Calculated properties

Within optB88-vdW on rev-vdW-DF2 geometries, an ordered monolayer of the carboxylic acid C3H6O2 (R-COOH → RCOO* + ½ H2, R = ethyl) on clean Cu(100) (coverage 3.94 molecules nm⁻², 1 per surface cell) (remark: this kind of calculation missed its lab check; such changes were mostly too negative; noisy by about 0.05 eV) is found to have a ΔWF upon coating of -1.04 eV.
An ordered monolayer of the thiol C4H10S (R-SH → RS* + ½ H2, R = butyl) on clean Mo(110) (coverage 3.58 molecules nm⁻², 1 per surface cell) was studied in optB88-vdW on rev-vdW-DF2 geometries (remark: this kind of calculation missed its lab check; such changes were mostly too negative; noisy by about 0.05 eV), where its ΔWF upon coating equals -1.52 eV.